Formula, Symmetry, Case, Method, Remark, Result
Ga2AlBP3Sb, "P3m1, No. 156", superlattice period 1 + 1, HSE06, -, electronic DOS in a window of about ±0.4 eV centered on the Fermi energy 0.098 states/eV per atom
Hf2Nb2C2SeS, P3m1, 2 + 2 superlattice, PBEsol, -, electronic DOS in a window of about ±0.4 eV centered on the Fermi energy 0.352 states/eV per atom
HfNiAuSi2, "I-4m2, No. 119", -, PBEsol, -, heat of formation -0.51 eV atom⁻¹
LaPrFe2Ge6, "Pmn2_1, No. 31", superlattice period 2 + 2, PET-OMat-S (machine-learned potential), -, bulk modulus 93 GPa
Mn2FeIr2CoAlGa, "Pmm2, No. 25", superlattice period 1 + 1, HSE06, "doubtful: the cells may differ in a second way, such as a distortion that only some of them made, so their differences needn't come from the stated change", heat of formation -0.50 eV atom⁻¹
SnAt2, -, "nanosheet, bilayer, one layer rotated by 180°, At directly above Sn", rVV10, -, conduction band minimum below the vacuum level 4.20 eV
Cd3MgSe2S2, "R3m, No. 160", superlattice period 2 + 2, PBEsol, -, mh* (harmonic average over directions) 0.320 m0; shear modulus (VRH average) 16.20 GPa; Hill-averaged Young's modulus 44.28 GPa; c11 83.03 GPa; c12 44.76 GPa; c13 39.28 GPa
Zr8Rh2FeNi, "P42_12, No. 90", superlattice period 2 + 2, r²SCAN, -, crystallographic density Dx 7.562 g/cm3; average nearest-neighbor distance 2.742 Å; cell length a 6.419 Å; cell length c 11.19 Å; mean separation ⟨d⟩ between iron and its 10 closest neighbors 2.770 Å; mean separation ⟨d⟩ between nickel and its 10 closest neighbors 2.770 Å
BaPtInGe2, "I4mm, No. 107", -, HISS, -, calculated band gap 0.00 eV
Pb4Cd2Se3S3, "Pmmn, No. 59", superlattice period 2 + 2, r²SCAN, -, heat of formation -0.66 eV atom⁻¹
InAl2NP2, "P3m1, No. 156", -, PET-MAD-S 1.6 (machine-learned potential), -, bulk modulus 94 GPa
NiRuAl3, Cmmm, 1 + 1 superlattice, r²SCAN, -, crystallographic density Dx 6.101 g/cm3; average nearest-neighbor distance 2.495 Å; cell length a 4.235 Å; lattice constant b 14.59 Å; cell length c 4.242 Å; mean separation ⟨d⟩ between ruthenium and its 14 closest neighbors 2.733 Å